Calculated properties

LDA predicts that a Ta-on-Ti substitution in LT-GePtTi (1 in 8) has a substitution energy of 1.77 eV.
PBEsol+DMFT predicts that intermetallic MnFe3Ni8 (Fmmm, orthorhombic) has a largest lasting moment of a d shell in the paramagnet of 3.381 μB and a largest instantaneous moment of a d shell of 3.576 μB.
r²SCAN predicts that the (100) surface of BaNi3P2 (C2/m) (6.6 Å film) has a work function of 2.39 eV.
r²SCAN predicts that the (11-20) surface of Zr4CSb2As (P-3m1) (5.4 Å film) has a surface energy of 1.46 J/m2.
MACE-MPA-0 (machine-learned potential) predicts that the (110) surface of Co4Pt3Pd2Ni (P4/mmm) (3.8 Å film) has a surface energy of 1.87 J/m2.
optB88-vdW predicts that a neutral vacant Ca site in calcium iridium germanide Ca3Ir4Ge4 (I-43m, cubic) (33-atom cell, from the pure elements) (remark: doubtful: it includes the strain energy of another functional's geometry) has a formation energy of 2.41 eV.
HSE03 gives a (11-20)-oriented surface of AtO6RhSr (P312, trigonal) (5.4 Å film) a calculated band gap of 2.16 eV.
TASK gives a Cd-on-Na substitution in KNaO5SmTa (P4/nmm, tetragonal) (1 in 4) a calculated widest gap near the Fermi level of 1.957 eV and a calculated gap between filled and empty levels of 0.000 eV.
r²SCAN gives a (100)-oriented surface of nickel antimonide Ni3Sb (I4/mmm, tetragonal) (7.3 Å film) a work function of 4.66 eV.
DSH gives Se substituting for I in Ba2AgO6I (R-3) (1 in 4) a calculated gap between filled and empty levels of 0.000 eV, a net spin moment of the cell of 1 μB and a largest spin moment on one atom of 0.115 μB.
PBEsol gives the (101) surface of BaFe2Si2 (I4/mmm) (15.2 Å film) a density of states within about 0.2 eV of the Fermi level of 0.730 states/eV per atom, a spin polarisation near the Fermi level of -37.26 % and a largest spin moment on one atom of 1.693 μB.
HSE06 predicts that the sodium platinum selenide Na2PtSe2 (Cmc21, orthorhombic) has a calculated band gap of 1.85 eV.
PET-OMat-S (machine-learned potential) gives BrClH6K4Pd2 (Imm2, orthorhombic) a formation energy of -0.62 eV/atom.
HSE06 predicts that V substituting for Mo (site 4 of 4) in W5Mo7 (P2/m) (1 in 14) has a density of states within about 0.4 eV of the Fermi level of 0.381 states/eV per atom.
r²SCAN gives the (101) surface of InSb (P42/mnm) (12.0 Å film) an ionization potential of 4.91 eV. In the lab, InSb (F-43m) shows an ionisation energy of 4.77 eV (photothreshold).
HSE06 gives a neutral vacant Cd site (site 1 of 6) in Cd6S2Se5Zn (R3m, rhombohedral) (42-atom cell) (remark: doubtful: the moment doesn't fit the electron count, so bands are partly filled on this k-mesh) a calculated widest gap near the Fermi level of 1.164 eV, a calculated gap between filled and empty levels of 0.000 eV, a net spin moment of the cell of 1 μB and a largest spin moment on one atom of 0.176 μB.
r²SCAN predicts that a (110)-oriented surface of ordered Cd0.5Zn0.5S (I-42d, tetragonal) (7.9 Å film) has an ionization potential of 6.30 eV.
DD-r2SCANH predicts that InNbO4 (P2/c) has a calculated widest gap near the Fermi level of 5.626 eV and a calculated gap between filled and empty levels of 5.626 eV.
r²SCAN gives the (110) surface of YSc4 (I4/m) (5.2 Å film) a work function of 2.89 eV.
r²SCAN predicts that a neutral N interstitial in InGa6AlN8 (P3m1) (48-atom cell) has a largest shift of a host atom of 0.882 Å.
PBEsol predicts that a N-on-O substitution (site 1 of 4) in yttrium iridium oxide YIrO4 (P21/c, monoclinic) (1 in 32) has a density of states within about 0.4 eV of the Fermi level of 0.583 states/eV per atom.
N12 gives the scandium silver selenide Sc5AgSe8 (F-43m, cubic) a volume of 24.5 Å³/atom.
optPBE-vdW gives the (11-20) surface of YVN2 (P63/mmc) (6.1 Å film) (remark: doubtful: it includes the strain energy of another functional's geometry) a surface energy of 1.95 J/m2.
PET-OMat-S (machine-learned potential) predicts that a neutral vacant As site (site 3 of 3) in As5PY6 (C2/m, monoclinic) (36-atom cell, from the pure elements) has a formation energy of 3.02 eV.
HSEsol predicts that the hafnium iridium germanide HfIrGe (Pnma, orthorhombic) has a density of states within about 0.4 eV of the Fermi level of 0.431 states/eV per atom.
HSE06 gives a (110)-oriented surface of intermetallic MgYPd2 (P4/mmm, tetragonal) (9.5 Å film) a work function of 3.54 eV.
HSE06 predicts that the (100) surface of orthorhombic LuFeO3 (Pnma) (8.3 Å film) has an ionization potential of 6.01 eV.
PET-OMat-S (machine-learned potential) predicts that intermetallic Y5PtZn4 (P4/mmm, tetragonal) has a volume of 22.6 Å³/atom.
PBEsol+DMFT gives Zr4CoAg3 (P4/mmm) a largest lasting moment of a d shell in the paramagnet of 0.683 μB, a largest instantaneous moment of a d shell of 1.567 μB and a mass enhancement of the quasiparticles of 1.313.
MACE-MPA-0 (machine-learned potential) predicts that a (100)-oriented surface of intermetallic NiAu (P4/nmm, tetragonal) (11.3 Å film) has a surface energy of 1.37 J/m2.
HSE06 gives Hg substituting for Tl in TlSnBr3 (R3c) (1 in 6) (remark: doubtful) a net spin moment of the cell of 0.500 μB and a largest spin moment on one atom of 0.058 μB.
r²SCAN gives ordered Ta0.5Nb0.5TiAl2 (I4/mmm, tetragonal) a density of 6.060 g/cm³, a mean distance to the nearest neighbour of 2.818 Å, a lattice constant a of 3.985 Å, a lattice constant c of 49.45 Å, a mean distance from Nb to its 12 nearest neighbours of 2.865 Å and a mean distance from Ta to its 12 nearest neighbours of 2.865 Å.